Simulation summary

1. Mg3O7Zn4 (space group R3m), ε_biax = +1% in the (0001) plane: r2SCAN meta-GGA strain normal to the (0001) plane -0.735 %
2. AgCuAl2O4 (space group P-6m2), -1% biaxial strain in the (0001) plane: r2SCAN meta-GGA strain normal to the (0001) plane 0.282 %
3. AlSnTe3 (space group P-31m), ε_biax = -1% in the (0001) plane: r2SCAN+rVV10 strain normal to the (0001) plane 0.557 %
4. HfS6Ti2 (space group P-31m), ε_biax = -1.5% in the (0001) plane: r2SCAN+D3(BJ) strain normal to the (0001) plane 0.622 %
5. S7SeTi2W2 (space group P3m1), ε_biax = +3% in the (0001) plane: r2SCAN+D3(BJ) strain normal to the (0001) plane -1.008 %
6. AsInSeZn (space group R3m), ε_biax = -1% in the (0001) plane: HSE06 hybrid DFT strain normal to the (0001) plane 0.600 %
7. Al2B6N5P3 (space group P3m1), ε_biax = -4.5% in the (0001) plane: r2SCAN meta-GGA strain normal to the (0001) plane 1.208 %
8. GaH6Y (space group R-3m), ε_biax = -1% in the (0001) plane: r2SCAN meta-GGA strain normal to the (0001) plane 0.457 %
9. BaSrF2 (space group R-3m), +3% biaxial strain in the (0001) plane: r2SCAN meta-GGA strain normal to the (0001) plane -2.038 %
10. CdI2-type hafnium diselenide, ε_biax = -1.2% in the (0001) plane: r2SCAN+D3(BJ) strain normal to the (0001) plane 0.502 %
11. K2SSe (space group P63mc), ε_biax = +1.5% in the (0001) plane: r2SCAN meta-GGA strain normal to the (0001) plane -1.170 %
12. CsF6NaSe (space group P312), ε_biax = +1% in the (0001) plane: r2SCAN meta-GGA strain normal to the (0001) plane -1.079 %
13. Y2O2Se (space group P-3m1), +2.4% biaxial strain in the (0001) plane: r2SCAN meta-GGA strain normal to the (0001) plane -1.679 %
14. Al2AsGaP2 (space group P3m1), ε_biax = +2.25% in the (0001) plane: r2SCAN meta-GGA strain normal to the (0001) plane -1.023 %
15. AlAsSZn (space group R3m), ε_biax = -2.4% in the (0001) plane: r2SCAN meta-GGA strain normal to the (0001) plane 1.276 %
16. CoNiO2 (space group R-3m), ε_biax = +1.2% in the (0001) plane: r2SCAN meta-GGA strain normal to the (0001) plane -0.576 %